DFT results

* PdCu [No. 221], stretched along [111], otherwise unconstrained: RPBE true axial stress σt under 1% tensile strain 1.91 GPa, true axial stress σt under 2.5% tensile strain 4.40 GPa, true axial stress σt under 5% tensile strain 7.68 GPa, true axial stress σt under 7.5% tensile strain 10.2 GPa
* bare Ag(111) surface, ordered monolayer of the thiol C7H8S (R-SH → RS* + ½ H2, R = benzyl), surface density 3.47 molecules per nm², 1 in each cell: rev-vdW-DF2 (remark: this kind of calculation missed its lab check; without the metal adatoms that real thiolates bind; such tilts were far too large) tail tilt angle θ from the surface normal 66 degrees